Simulation summary

| Crystal | Symmetry | System | Functional | Mean lattice thermal conductivity in grains of 50 nm at 300 K by the Boltzmann equation in a learned potential [W/(m K)] |
|---|---|---|---|---|
| SrThAsP | P21/c, monoclinic | temperature: 300, grain: 50 | Boltzmann equation in PET-MAD, on a structure that the potential relaxed and DFT didn't | 2.23 |
| Zn2W3O8 | P213, cubic | temperature: 300, grain: 50 | Boltzmann equation in PET-MAD, on a structure that the potential relaxed and DFT didn't | 2.48 |
| AgGaSi2As4 | I-4, tetragonal | temperature: 300, grain: 50 | Boltzmann equation in PET-MAD, on a structure that the potential relaxed and DFT didn't | 2.91 |
| CaZn2P2 | P-3m1 | temperature: 300, grain: 50 | Boltzmann equation in PET-MAD, on a structure that the potential relaxed and DFT didn't | 3.55 |
| CuPtO2 | Pmna | temperature: 300, grain: 50 | Boltzmann equation in PET-OMat, on a structure that the potential relaxed and DFT didn't | 9.83 |
| AgGaSi2AsP3 | P1, triclinic | temperature: 300, grain: 50 | Boltzmann equation in PET-MAD, on a structure that the potential relaxed and DFT didn't | 2.96 |
| Pt3TiO8 | Pmc21, orthorhombic | temperature: 300, grain: 50 | Boltzmann equation in PET-MAD, on a structure that the potential relaxed and DFT didn't | 8.40 |
| MgW6O12 | R-3, rhombohedral | temperature: 300, grain: 50 | Boltzmann equation in PET-MAD, on a structure that the potential relaxed and DFT didn't | 4.49 |
| CaMg2Bi2 | P-3m1, trigonal | temperature: 300, grain: 50 | Boltzmann equation in PET-MAD, on a structure that the potential relaxed and DFT didn't | 1.88 |
| CdNiPtO4 | Imma, orthorhombic | temperature: 300, grain: 50 | Boltzmann equation in PET-OMat, on a structure that the potential relaxed and DFT didn't | 5.58 |
| HgGa2SnAs4 | I-42m | temperature: 300, grain: 50 | Boltzmann equation in PET-MAD, on a structure that the potential relaxed and DFT didn't | 2.40 |
| Cu3Cd2SbO6 | P63/mcm, hexagonal | temperature: 300, grain: 50 | Boltzmann equation in PET-MAD, on a structure that the potential relaxed and DFT didn't | 3.18 |